{"formula": "PtHf2Te6", "sg": "P-3m1", "xc": "HSE06+D3(BJ)", "density of electronic states g(E) within roughly 0.2 eV on either side of the Fermi level [states/eV per atom]": 0.202}
{"formula": "Zr2SSeTe2", "sg": "P3m1", "case": "pressure: 0.5 GPa", "xc": "r²SCAN", "density of electronic states g(E) within roughly 0.2 eV on either side of the Fermi level [states/eV per atom]": 0.133}
{"formula": "AgFeBa2O6", "sg": "Fm-3m", "xc": "PBEsol+SOC", "remark": "not the ground state", "density of electronic states g(E) within roughly 0.2 eV on either side of the Fermi level [states/eV per atom]": 0.562, "maximum local spin moment [μB]": 2.372, "maximum absolute local orbital moment [μB]": 0.008}
{"formula": "HfScN2", "sg": "P4/mmm", "xc": "GAM", "density of electronic states g(E) within roughly 0.2 eV on either side of the Fermi level [states/eV per atom]": 0.227, "average electron speed at the Fermi level [10⁵ m/s]": 8.800, "direction-averaged Drude plasma frequency [eV]": 6.580, "free-carrier plasma energy in the ab plane [eV]": 6.644, "intraband plasma frequency ω_p (E ∥ c) [eV]": 6.450, "bulk resistivity × MFP, directional mean [10⁻¹⁶ Ω m²]": 10.88}
{"formula": "Ga3RuCaLi", "sg": "R3m", "xc": "HISS+SOC", "density of electronic states g(E) within roughly 0.2 eV on either side of the Fermi level [states/eV per atom]": 0.384}
{"formula": "La2SbTe", "sg": "P4/mmm", "xc": "MS0", "density of electronic states g(E) within roughly 0.2 eV on either side of the Fermi level [states/eV per atom]": 0.412, "average electron speed at the Fermi level [10⁵ m/s]": 6.627}
{"formula": "CuCaCN", "sg": "P4/nmm", "xc": "SCAN", "density of electronic states g(E) within roughly 0.2 eV on either side of the Fermi level [states/eV per atom]": 0.347}
{"formula": "Nb4Mo", "sg": "I4/m", "xc": "mBEEF", "density of electronic states g(E) within roughly 0.2 eV on either side of the Fermi level [states/eV per atom]": 1.141}
{"formula": "SnNi", "sg": "P6_3/mmc", "xc": "SOGGA", "density of electronic states g(E) within roughly 0.2 eV on either side of the Fermi level [states/eV per atom]": 0.517, "average electron speed at the Fermi level [10⁵ m/s]": 6.982}
{"formula": "La4PAsSb2", "sg": "P2/m", "case": "-1% uniaxial strain along [001]", "xc": "TM", "density of electronic states g(E) within roughly 0.2 eV on either side of the Fermi level [states/eV per atom]": 0.122}
{"formula": "TaNi2Cu", "sg": "Pmmm", "case": "on the lattice of TaPt2Cu", "xc": "OFR2", "density of electronic states g(E) within roughly 0.2 eV on either side of the Fermi level [states/eV per atom]": 0.844, "average electron speed at the Fermi level [10⁵ m/s]": 3.269}
{"formula": "ZnLu2Sb", "sg": "Amm2", "xc": "HSE", "density of electronic states g(E) within roughly 0.2 eV on either side of the Fermi level [states/eV per atom]": 0.447, "average electron speed at the Fermi level [10⁵ m/s]": 4.963}
{"formula": "SrPtZn2Si", "sg": "I4mm", "xc": "rMS-RPBEl", "density of electronic states g(E) within roughly 0.2 eV on either side of the Fermi level [states/eV per atom]": 0.336}
{"formula": "AgAuZrHf", "sg": "P4mm", "xc": "HISS", "density of electronic states g(E) within roughly 0.2 eV on either side of the Fermi level [states/eV per atom]": 0.408, "average electron speed at the Fermi level [10⁵ m/s]": 5.433}
{"formula": "SnAu2Cd", "sg": "Fm-3m", "xc": "vdW-DF-cx", "density of electronic states g(E) within roughly 0.2 eV on either side of the Fermi level [states/eV per atom]": 0.373, "average electron speed at the Fermi level [10⁵ m/s]": 11.63}
{"formula": "1T-tantalum disulphide", "sg": "P-3m1", "case": "+2.4% (0001) biaxial strain", "xc": "rVV10", "density of electronic states g(E) within roughly 0.2 eV on either side of the Fermi level [states/eV per atom]": 0.636, "average electron speed at the Fermi level [10⁵ m/s]": 4.454, "E(ε) − E(0) [meV atom⁻¹]": 12.67, "half-trace of the in-plane stress tensor (compression negative) [GPa]": 3.970}